With DFT (PBE), we obtain for RuCu (P4/mmm) a lowest optical-branch frequency at the BZ center (negative for an imaginary mode) of 152.7 cm^-1.

With DFT (PBEsol), we obtain for trigonal Cu2InGaO4 (P-3m1, no. 164) (ε_[0001] = +1.5%, uniaxial) a lowest optical-branch frequency at the BZ center (negative for an imaginary mode) of 45.58 cm^-1.

With DFT (PBE), we obtain for a sheet of In2TeSe a lowest optical-branch frequency at the BZ center (negative for an imaginary mode) of 33.33 cm^-1.

Calculations on hexagonal silicon disulfide (P6_222, no. 180) with PBE+D3(BJ) yield a lowest optical-branch frequency at the BZ center (negative for an imaginary mode) of -73.61 cm^-1.

Calculations on a 2D form of lead diiodide with DFT (PBEsol) yield a lowest optical-branch frequency at the BZ center (negative for an imaginary mode) of 62.83 cm^-1.

With DFT (PBEsol), we obtain for α-beryllia (ε_[0001] = -0.8%, uniaxial) a lowest optical-branch frequency at the BZ center (negative for an imaginary mode) of 325.9 cm^-1 and an average electronic part of the relative permittivity of 3.122. Measurements on unstrained BeO (P63mc) find an electronic permittivity of 2.95 (square of refractive index).

With PET-OMat-S (machine-learned potential), we obtain for cubic Cs2MoNaF6 (Fm-3m, no. 225) (biaxially strained by -2.4% in the (111) plane) a lowest optical-branch frequency at the BZ center (negative for an imaginary mode) of 66.27 cm^-1.

With DFT (PBEsol), we obtain for orthorhombic strontium titanium oxide (Imma, no. 74) a lowest optical-branch frequency at the BZ center (negative for an imaginary mode) of -56.03 cm^-1, an average electronic part of the relative permittivity of 6.373 and a direction-averaged n(0) of 2.525. In the lab, SrTiO3 (Pm-3m) shows a refractive index of 2.409 (single crystal, at 589 nm). In the lab, SrTiO3 (perovskite, Pm-3m) shows an electronic permittivity of 5.2.

Calculations on tetragonal GaAl2As3 (I-4m2, no. 119) (ε_[001] = +1%, uniaxial) with PET-MAD-S 1.6 (machine-learned potential) yield a lowest optical-branch frequency at the BZ center (negative for an imaginary mode) of 85.92 cm^-1.

With MACE-MPA-0 (machine-learned potential), we obtain for Ga2AlNAs2 (P3m1) a lowest optical-branch frequency at the BZ center (negative for an imaginary mode) of 58.52 cm^-1.

With DFT (PBEsol), we obtain for orthorhombic nickel monoboride (Cmcm, no. 63) (ε_[001] = +1.5%, uniaxial) a lowest optical-branch frequency at the BZ center (negative for an imaginary mode) of 201.3 cm^-1.

Calculations on monoclinic In4AlN2As3 (C2, no. 5) with PET-MAD-S 1.6 (machine-learned potential) yield a lowest optical-branch frequency at the BZ center (negative for an imaginary mode) of 74.89 cm^-1.

With DFT (r2SCAN), we obtain for trigonal InGaN2 (P3m1, no. 156) (ε_[1-100] = +1.5%, uniaxial) a lowest optical-branch frequency at the BZ center (negative for an imaginary mode) of 107.3 cm^-1.

With PBE+D3(BJ), we obtain for 4H-zinc(II) sulfide (P6_3mc, no. 186) (biaxially strained by -0.75% in the (0001) plane) a lowest optical-branch frequency at the BZ center (negative for an imaginary mode) of 57.38 cm^-1.

Calculations on orthorhombic MgAg2 (Cmcm, no. 63) (at 8 GPa) with EAM (force field) yield a lowest optical-branch frequency at the BZ center (negative for an imaginary mode) of 82.23 cm^-1.

Calculations on tetragonal SbTaO4 (I-4m2, no. 119) with SevenNet-0 (machine-learned potential) yield a lowest optical-branch frequency at the BZ center (negative for an imaginary mode) of 40.09 cm^-1.

With DFT (PBEsol), we obtain for 4H-SiC (P63mc) (+1% biaxial strain in the (0001) plane, other dimensions held) a lowest optical-branch frequency at the BZ center (negative for an imaginary mode) of 188.8 cm^-1 and an average electronic part of the relative permittivity of 7.259. In the lab, unstrained SiC (4H, P63mc) shows an electronic permittivity of 6.78 (along c).

Calculations on orthorhombic V2TaNbO8 (Imm2, no. 44) with PET-OMat-S (machine-learned potential) yield a lowest optical-branch frequency at the BZ center (negative for an imaginary mode) of 96.16 cm^-1.

Calculations on hexagonal beryllium fluoride (P6_222, no. 180) with DFT (PBE) yield a lowest optical-branch frequency at the BZ center (negative for an imaginary mode) of -44.92 cm^-1, an average electronic part of the relative permittivity of 1.742, a direction-averaged n(0) of 1.320 and a birefringence (ne − no) of 0.002. As measured, BeF2 (amorphous) has a refractive index of 1.275 (at 589 nm).

Calculations on trigonal HfSiCSn (P3m1, no. 156) with MACE-MPA-0 (machine-learned potential) yield a lowest optical-branch frequency at the BZ center (negative for an imaginary mode) of -63.51 cm^-1.

With MACE-MPA-0 (machine-learned potential), we obtain for rutile-type vanadium(II) fluoride ((001)-plane biaxial strain: +1%, cell clamped out of plane) a lowest optical-branch frequency at the BZ center (negative for an imaginary mode) of 78.87 cm^-1.

Calculations on Cd2STe (P-4m2) (+0.5% biaxial strain in the (110) plane) with Stillinger-Weber (force field) yield a lowest optical-branch frequency at the BZ center (negative for an imaginary mode) of 100.9 cm^-1.

With DFT (PBEsol), we obtain for orthorhombic CdSnS2 (Pmm2, no. 25) (constrained to the PbSnS2 lattice) a lowest optical-branch frequency at the BZ center (negative for an imaginary mode) of -72.79 cm^-1.

Calculations on trigonal Ga3NP2 (P3m1, no. 156) with DFT (PBEsol) yield a lowest optical-branch frequency at the BZ center (negative for an imaginary mode) of 69.74 cm^-1.

Calculations on tetragonal AgAl3 (P4/mmm, no. 123) ((001)-plane biaxial strain: -3%, cell clamped out of plane) with EAM (force field) yield a lowest optical-branch frequency at the BZ center (negative for an imaginary mode) of 114.8 cm^-1.

Calculations on rhombohedral PbHgSe2 (R-3m, no. 166) with DFT (PBE) yield a lowest optical-branch frequency at the BZ center (negative for an imaginary mode) of 30.49 cm^-1.

Calculations on orthorhombic Ru3Ag (Cmmm, no. 65) with MACE-MPA-0 (machine-learned potential) yield a lowest optical-branch frequency at the BZ center (negative for an imaginary mode) of -81.60 cm^-1.

Calculations on rhombohedral PtCu2Al2 (R3m, no. 160) with EAM (force field) (remark: doubtful: it relaxed to a cell whose proportions differ from the given one's by over 8%) yield a lowest optical-branch frequency at the BZ center (negative for an imaginary mode) of 49.41 cm^-1.

With SevenNet-l3i5 (machine-learned potential), we obtain for V7WCN5 (Amm2) a lowest optical-branch frequency at the BZ center (negative for an imaginary mode) of -102.1 cm^-1.

Calculations on hexagonal stannic oxide (P6_3mc, no. 186) ((0001)-plane biaxial strain: +4.5%, cell clamped out of plane) with PBE+D3(BJ) yield a lowest optical-branch frequency at the BZ center (negative for an imaginary mode) of 37.35 cm^-1.

Calculations on tetragonal Ge3C (P-4m2, no. 115) with GFN1-xTB (tight binding) yield a lowest optical-branch frequency at the BZ center (negative for an imaginary mode) of 78.95 cm^-1.

Calculations on orthorhombic YAl2N3 (Immm, no. 71) (constrained to the YSc2N3 lattice) with rev-vdW-DF2 yield a lowest optical-branch frequency at the BZ center (negative for an imaginary mode) of -320.8 cm^-1.